Calculated properties

SrFe$_{2}$NAs in Cmcm, No. 63, Ni$_{As}$, 1 out of 6
functional: PET-OMat-S (machine-learned potential)
energy of substitution: 2.2 eV

Ti$_{3}$AuAl$_{2}$(100) surface in Cmmm, No. 65, slab thickness = 7.8 Å
functional: DFT (PBEsol)
WF: 4.1 eV

Gd3Pd3CdSn2 in Amm2
functional: DFT (r2SCAN)
remark: doubtful: it includes the strain energy of another functional's geometry
formation energy: -0.8 eV per atom

TaRh$_{2}$(001) surface in Cmcm, No. 63, slab thickness = 3.9 Å
functional: PBEsol+DMFT
maximum dynamically screened moment of a d shell in the paramagnetic state: 0.058 μ_B
largest unscreened (instantaneous) d-shell local moment: 1.246 μ_B
quasiparticle mass renormalization: 1.071

Ir$_{3}$PtGa$_{4}$(110) surface in P4/mmm, No. 123, slab thickness = 10.3 Å
functional: hybrid DFT (HSE06)
WF: 5.0 eV

K$_{2}$TiSnO$_{6}$ in P4mm, No. 99, Pb$_{Sn}$, 1 out of 4
functional: DFT (PBEsol)
energy of substitution: 2.5 eV

Sc4RhAu2Ag in R-3m, (11-20) surface, 4.7 Å film
functional: DFT (r2SCAN)
WF: 3.5 eV

Li2TlMnBr6 in P-1, (100) surface, 20.8 Å film
functional: DFT (LDA)
remark: doubtful: it includes the strain energy of another functional's geometry
surface energy γ: 0.2 J m⁻²

Au$_{2}$Ag in Pnma, No. 62
functional: WC
density of states within about 0.4 eV of the Fermi energy: 0.277 states/eV per atom

Sr$_{2}$Au$_{4}$ZnSi$_{3}$ in C222, No. 21, Ge$_{Si}$ (5-fold site), 1 out of 9
functional: r2SCAN+SOC
remark: doubtful: it includes the strain energy of another functional's geometry
energy of substitution: 0.0 eV

Cu$_{5}$GaAl$_{2}$(100) surface in I4/mmm, No. 139, slab thickness = 8.4 Å
functional: DFT (PBEsol)
WF: 4.7 eV

Ir7Co in Fm-3m, Al substituting for Co, 1 in 4
functional: PBEsol+DMFT
maximum dynamically screened moment of a d shell in the paramagnetic state: 1.067 μ_B
largest unscreened (instantaneous) d-shell local moment: 1.730 μ_B